DFT results

## wurtzite GaN in P63mc, S on N's site next to a vacancy of Ga, charge +1, spin 3/2, about C3v symmetry, nucleus: Ga with 4 N at 1.93 to 1.94 Å, 1.93 Å from the atom with the most spin, mean of 6 alike
r²SCAN on HSE06 geometries results
remark: the ground state is unsure; the isotropic part lacks core polarization; in a test radical the isotropic part was over 25% off the all-electron value
⁶⁹Ga isotropic hyperfine coupling: -36.3 MHz
dipolar hyperfine coupling T(⁶⁹Ga) (A∥ = A_iso + 2T): 0.43 MHz